rev-vdW-DF2 predicts that AlCl2I adsorbed on Al-terminated Ni2Al3(10-11) has a ΔZPE of adsorption of 0.01 eV, a Bader charge on the adsorbate (net) of -1.29 e, an adsorbate-induced work function change, one adsorbate per 1.21 nm² of 0.78 eV and a largest harmonic frequency of the adsorbed species of 507 cm^-1.

rev-vdW-DF2 predicts that SiBr₃Cl* on ScSi(010) (Sc/Si termination, cell with c < a < b) has a ΔZPE of adsorption of -0.03 eV, a Bader charge on the adsorbate (net) of -1.60 e, an adsorbate-induced work function change, one adsorbate per 1.16 nm² of 1.37 eV and a largest harmonic frequency of the adsorbed species of 356 cm^-1.

rev-vdW-DF2 predicts that atomic Cl adsorbed on Al-terminated NiAl(100) has a ΔZPE of adsorption of 0.03 eV, a Bader charge on the adsorbate (net) of -0.88 e, an adsorbate-induced work function change, one adsorbate per 1.0 nm² of 0.06 eV and a largest harmonic frequency of the adsorbed species of 231 cm^-1.

rev-vdW-DF2 gives Cu(dmap)2 adsorbed on Al-terminated θ-CuAl2(001) (dmap: 1-dimethylamino-2-propoxide) (remark: a bond is so stretched that an adsorbate may be little more than its pieces) a ΔZPE of adsorption of 0.05 eV and an adsorbate-induced work function change, one adsorbate per 1.83 nm² of -1.30 eV.

rev-vdW-DF2 predicts that CH₄ on Al/Ru-terminated RuAl(110) has a ΔZPE of adsorption of 0.01 eV, a Bader charge on the adsorbate (net) of -0.01 e, an adsorbate-induced work function change, one adsorbate per 1.01 nm² of -0.26 eV and a largest harmonic frequency of the adsorbed species of 3072 cm^-1.

rev-vdW-DF2 predicts that CH₃OH on the Si-terminated ZrSi₂(021) surface (axes c < a < b) has a ΔZPE of adsorption of 0.04 eV, a Bader charge on the adsorbate (net) of -0.05 e, an adsorbate-induced work function change, one adsorbate per 0.92 nm² of -0.84 eV and a largest harmonic frequency of the adsorbed species of 3413 cm^-1.

rev-vdW-DF2 gives AlH(CH₃)I on η2-CuAl(001) with mixed Al/Cu termination (cell axes ordered b < c < a) a ΔZPE of adsorption of 0.04 eV, a Bader charge on the adsorbate (net) of -0.32 e, an adsorbate-induced work function change, one adsorbate per 1.23 nm² of 0.15 eV and a largest harmonic frequency of the adsorbed species of 3016 cm^-1.